Computed values

Q: What does PBEsol ΔSCF on r²SCAN+rVV10 geometries give for an N atom (bonded to 2 C, and to Hf of the surface) of intact adsorbed pyridine on fluorinated monoclinic HfO₂(1̄11) surface (18.3 F/nm²) (adsorbed at a surface density of 0.76 × 10¹⁴ per cm²) (remark: its lab check passed, but had no case like this; the surface is metastable, as it has a lower form; a bond of the surface opens)?
A: The N 1s BE (vs. E_vac of the adsorbate-free surface, one-point calibration to experiment) is 406.08 eV.

Q: What does RPBE ΔSCF on r²SCAN+rVV10 geometries give for an N atom (in C3H9AlN; bonded to 3 C and Al) of reacted AlH3(NMe3) (split into C3H9AlN (on Ir) and 3 × H (on Ir)) on Ir(111) (clean surface) (adsorbed at a surface density of 0.98 × 10¹⁴ per cm²) (remark: its lab check passed, but had no case like this; other products may be lower; the hole is probably overscreened in this small cell)?
A: The N 1s XPS peak position on a Fermi-referenced binding-energy scale calibrated with one measured line is 402.36 eV.

Q: What does PBEsol ΔSCF on r²SCAN+rVV10 geometries give for an N atom (in N2; bonded to N) of reacted N2O (split into N2 (on Mo) and O (on Mo)) on p(2×1)-O/Mo(110) (0.5 ML, threefold hollow) (adsorbed at a surface density of 0.89 × 10¹⁴ per cm²) (remark: other products may be lower)?
A: The N 1s XPS peak position on a Fermi-referenced binding-energy scale calibrated with one measured line is 398.95 eV.

Task: estimate the PBEsol ΔSCF on r²SCAN+rVV10 geometries result for a surface N atom (bonded to 3 Al; level with the surface's top heavy atom; one of 6 alike) of bare AlN(10-10) (remark: its lab check passed, but had no case like this).
Answer: N 1s core ionization energy (vacuum-level reference, calibrated using one measured peak) 400.46 eV and binding energy offset of the nitrogen 1s photoemission peak from the substrate's own peak -0.89 eV

Q: What does HSE06 ΔSCF on r²SCAN+rVV10 geometries give for an N atom (in C4H12NSi; bonded to 2 C and Si, and to Si of the surface) of reacted SiMe2(NMe2)2 (split into C4H12NSi (on Ge and Si) and C2H6N (on Si)) on clean Si₀.₅Ge₀.₅(100)-p(2×2) with buckled dimers (adsorbed at a surface density of 0.82 × 10¹⁴ per cm²) (remark: its lab check passed, but had no case like this; one random arrangement of the alloy; other products may be lower)?
A: The N 1s BE (vs. E_vac of the adsorbate-free surface, one-point calibration to experiment) is 405.19 eV.

Q: What does PBEsol ΔSCF on r²SCAN+rVV10 geometries give for an N atom (in N2; bonded to N) of reacted N2O (split into N2 (on Ru) and O (on Al and Ru)) on bare (110) face of RuAl (adsorbed at a surface density of 1.00 × 10¹⁴ per cm²) (remark: its lab check passed, but had no case like this; other products may be lower)?
A: The N 1s XPS peak position on a Fermi-referenced binding-energy scale calibrated with one measured line is 398.61 eV.

Q: What does PBEsol ΔSCF on r²SCAN+rVV10 geometries give for an N atom (bonded to 2 C and Si) of intact adsorbed trimethyl(pyrrolidino)silane on Ru(0001) surface with a 1/4 ML p(2×2) oxygen adlayer in hcp hollow sites (adsorbed at a surface density of 0.99 × 10¹⁴ per cm²) (remark: its lab check passed, but had no case like this)?
A: The N 1s XPS peak position on a Fermi-referenced binding-energy scale calibrated with one measured line is 398.16 eV.

Q: What does PBEsol ΔSCF on r²SCAN geometries give for an N atom (bonded to 6 Ta at 2.15 to 2.28 Å; 4.4 Å into the electrode from the electrode's outer plane) in a stack of amorphous HfO2 between TaN(001) electrodes with 4.8 more O per nm² (remark: atoms' shifts narrowly missed their lab check; one small model of the interface; the stack has a lower, rebuilt form)?
A: The Fermi-level-referenced N 1s binding energy (calibrated with one measured line) is 398.26 eV, the N 1s core-level shift relative to the mean binding energy inside the electrode is -0.04 eV, the initial-state (IS) term of the N 1s core-level shift (CLS) with the mean line inside the electrode set to zero is -0.04 eV and the final-state contribution to the N 1s core-level shift relative to the mean line inside the electrode is 0.00 eV.

Task: estimate the HSE06 ΔSCF result for an added N atom (bonded to 3 Si at 1.81 to 1.82 Å; 4.2 Å into the Si from the interface) at N on Si's site with added H (charge 0; 3.5 Å into the Si from the interface) in a stack of SiO2 on Si(001) (remark: atoms' shifts narrowly missed their lab check; one small model of the interface).
Answer: depth of the N 1s core level below the Si valence band maximum, calibrated using one measured XPS peak 397.09 eV

Q: What does RPBE ΔSCF on r²SCAN+rVV10 geometries give for an N atom (bonded to 2 C and Ta; N-C 1.44 to 1.46 Å, N-Ta 2.05 Å) of intact adsorbed Ta(NMe2)5 on bare TiN(100) (coverage 0.86 per nm²) (remark: its lab check passed, but had no case like this; the hole is probably overscreened in this small cell)?
A: The N 1s XPS peak position on a Fermi-referenced binding-energy scale calibrated with one measured line is 398.62 eV and the binding energy offset of the nitrogen 1s photoemission peak from the substrate's own peak is 1.40 eV.

Task: estimate the r²SCAN ΔSCF on r²SCAN+rVV10 geometries result for a surface N atom (bonded to Si, and to W of the adsorbate; accepting an H bond from N; level with the adsorbate-free surface's top heavy atom) beside the adsorbed product of the step N-WF5* + NH3 → N-WF4(NH2)* + HF (earlier: WF6 binds at N-H and loses F as HF) on β-Si3N4(0001) with 6.0 NH2 and 6.0 NH per nm² (coverage 0.67 per nm²) (remark: its lab check passed, but had no case like this; the product may have lower forms).
Answer: N 1s BE (vs. E_vac of the adsorbate-free surface, one-point calibration to experiment) 400.56 eV, binding energy offset of the nitrogen 1s photoemission peak from the substrate's own peak 0.14 eV, N 1s BE shift from the substrate line (initial-state part only) 0.38 eV and final-state (screening) contribution to the N 1s binding energy shift from the substrate line -0.24 eV

Task: estimate the PBEsol ΔSCF on r²SCAN+rVV10 geometries result for a surface N atom (bonded to 5 Ta, and to Si of the adsorbate; 0.6 Å below the adsorbate-free surface's top heavy atom) beside intact adsorbed SiH4 on distorted cubic TaN(100) without adsorbates (adsorbed at a surface density of 0.65 × 10¹⁴ per cm²) (remark: its lab check passed, but had no case like this; the thin slab distorts; the surface is metastable, as it has a lower form; the slab is probably too thin, so it may be 0.4 eV off; at best metastable, as a reacted form is lower).
Answer: N 1s XPS peak position on a Fermi-referenced binding-energy scale calibrated with one measured line 398.15 eV and binding energy offset of the nitrogen 1s photoemission peak from the substrate's own peak -0.49 eV

Q: What does PBEsol ΔSCF on r²SCAN+rVV10 geometries give for an N atom (in C8H18MoN2; bonded to C and Mo; accepting an H bond from O; one of 2 alike) of the adsorbed product of the step O-Mo(NtBu)2(NMe2)* + H → O-Mo(NtBu)2* + HNMe2 (earlier: Mo(NtBu)2(NMe2)2 binds at O-H and loses NMe2 as HNMe2) on (101)-oriented α-cristobalite SiO₂ with a single-silanol surface concentration of 4.9 × 10¹⁴ cm⁻² (adsorbed at a surface density of 0.61 × 10¹⁴ per cm²) (remark: its lab check passed, but had no case like this; the product may have lower forms)?
A: The N 1s BE (vs. E_vac of the adsorbate-free surface, one-point calibration to experiment) is 403.05 eV.

Task: estimate the PBEsol ΔSCF on r²SCAN+rVV10 geometries result for an N atom (in C6H18HfN3; bonded to 2 C and Hf, and to Zn of the surface; one of 2 alike) of the adsorbed product of the step Hf(NMe2)4 → Hf(NMe2)3* + NMe2* on adsorbate-free wurtzite-type ZnO(101̄0) (adsorbed at a surface density of 0.75 × 10¹⁴ per cm²) (remark: its lab check passed, but had no case like this; the product may have lower forms).
Answer: N 1s BE (vs. E_vac of the adsorbate-free surface, one-point calibration to experiment) 403.73 eV

Q: What does r²SCAN ΔSCF on r²SCAN+rVV10 geometries give for an N atom (in C6H18N3Ti; bonded to 2 C and Ti) of reacted Ti(NMe2)4 (split into C6H18N3Ti (on O and Zn) and C2H6N (on Ga)) on clean surface of InGaZnO₄ in the amorphous phase (adsorbed at a surface density of 0.86 × 10¹⁴ per cm²) (remark: its lab check passed, but had no case like this; one small patch, and a learned potential made the glass; other products may be lower)?
A: The N 1s BE (vs. E_vac of the adsorbate-free surface, one-point calibration to experiment) is 404.58 eV.

Task: estimate the r²SCAN ΔSCF on r²SCAN+rVV10 geometries result for an N atom (bonded to 3 F, and to Ni of the surface) of intact adsorbed NF3 on bare NiSi (010) substrate (Pnma axes, b < a, c) (adsorbed at a surface density of 0.89 × 10¹⁴ per cm²) (remark: its lab check passed, but had no case like this; the thin slab distorts; the surface is metastable, as it has a lower form; at best metastable, as a reacted form is lower).
Answer: N 1s XPS peak position on a Fermi-referenced binding-energy scale calibrated with one measured line 405.38 eV